{"formula": "gas-phase dissociative electron attachment e⁻ + Hacnac → CH3C(O)CHC(CH3)NH⁻ + CH3", "case": "parent molecule: 4-methylamino-3-penten-2-one", "xc": "ωB97M-V//ωB97X-D3(BJ)", "remark": "not checked against measurements", "0 K thermochemical threshold energy [eV]": 1.03}